r2SCAN+rVV10 gives tetragonal YMn₂Ge₂ (I4/mmm) a net magnetic moment μ of 0.00 μB/atom.
r2SCAN+rVV10 gives trigonal Ca₂Mg₃CdN₄ (P3m1) a net magnetic moment μ of 0.00 μB/atom.
r2SCAN+rVV10 gives trigonal PbGeTe₃ (P-31m) a net magnetic moment μ of 0.00 μB/atom.
DFT (r2SCAN) predicts that cubic Ru₂BeSi (Fm-3m) has a net magnetic moment μ of 0.00 μB/atom.
DFT-PBE gives tetragonal Zr₃Zn₂ (P4₂/mnm) a net magnetic moment μ of 0.00 μB/atom.
DFT (r2SCAN) predicts that orthorhombic LiVN₂ (Pna2₁) has a net magnetic moment μ of 0.00 μB/atom.
DFT (r2SCAN) predicts that orthorhombic BaSrZr₂O₆ (Cmmm) has a net magnetic moment μ of 0.00 μB/atom.
DFT-PBE predicts that CsPt2 (Fd-3m) has a net magnetic moment μ of 0.00 μB/atom.
DFT-PBE gives Ge2SiO6 (C2) a net magnetic moment μ of 0.00 μB/atom.
DFT (r2SCAN) gives monoclinic NaMn(SO₄)F (C2/c) a net magnetic moment μ of 0.00 μB/atom.
r2SCAN+D4 gives trigonal iridium ditelluride (IrTe₂) (P-3m1) a net magnetic moment μ of 0.00 μB/atom.
r2SCAN+rVV10 gives orthorhombic K₂BaSrAs₂ (Pmn2₁) a net magnetic moment μ of 0.00 μB/atom.
DFT (r2SCAN) gives tetragonal BaLa₂PtO₅ (P4/mbm) a net magnetic moment μ of 0.00 μB/atom.
DFT-PBE predicts that hexagonal Zr₂GaN (P6₃/mmc) has a net magnetic moment μ of 0.00 μB/atom.
DFT-PBE gives RbTlSe2 (I4/mcm) a net magnetic moment μ of 0.00 μB/atom.
r2SCAN+rVV10 gives tetragonal YBiO₂Cl₂ (P4mm) a net magnetic moment μ of 0.00 μB/atom.
DFT (r2SCAN) predicts that tetragonal MnCoIrSi (P4/nmm) has a net magnetic moment μ of 1.25 μB/atom.
DFT (r2SCAN) gives Li3B4N5 (Cm) a net magnetic moment μ of 0.00 μB/atom.
r2SCAN+rVV10 predicts that tetragonal Tl₂AuNbO₄ (P4/mmm) has a net magnetic moment μ of 0.00 μB/atom.
r2SCAN+U gives monoclinic NiSbF₈ (C2/m) a net magnetic moment μ of 0.10 μB/atom.
DFT (r2SCAN) gives CaCu3Al4O12 (Im-3) a net magnetic moment μ of 0.05 μB/atom.
DFT (r2SCAN) predicts that tetragonal MgTiNi₂Bi₂ (P-4m2) has a net magnetic moment μ of 0.00 μB/atom.
r2SCAN+U predicts that hexagonal K₂CrReO₆ (P6₃mc) has a net magnetic moment μ of 0.00 μB/atom.
DFT-PBE gives monoclinic Cs₂TlBi (C2/c) a net magnetic moment μ of 0.00 μB/atom.
r2SCAN+rVV10 gives trigonal ordered HgI₀.₅Cl₀.₅ (P3m1) a net magnetic moment μ of 0.00 μB/atom.
DFT-PBEsol predicts that orthorhombic KCuThS₃ (Cmcm) has a net magnetic moment μ of 0.00 μB/atom.
r2SCAN+U gives monoclinic manganese metavanadate (MnV₂O₆) (C2) a net magnetic moment μ of 0.00 μB/atom.
r2SCAN+rVV10 gives hexagonal ordered Cs₀.₇₅Rb₀.₂₅Te (P-6m2) a net magnetic moment μ of 0.00 μB/atom.
r2SCANh predicts that triclinic Lu₂Hf₅O₁₃ (P1) has a net magnetic moment μ of 0.00 μB/atom.
DFT (r2SCAN) gives tetragonal MnCoPt₂ (P4/mmm) a net magnetic moment μ of 0.00 μB/atom.
r2SCAN+U gives monoclinic ferrous phosphate (Fe₃(PO₄)₂) (P2₁/c) a net magnetic moment μ of 0.00 μB/atom.
DFT-PBE gives tetragonal Ta₃B₂ (P4/mbm) a net magnetic moment μ of 0.00 μB/atom.